Calculated properties

| Formula | Symmetry | Theory | Theoretical minimum direct band gap [eV] |
|---|---|---|---|
| Lu2O2(CO3) | C2/c | hybrid DFT (HSE06) | 6.53 |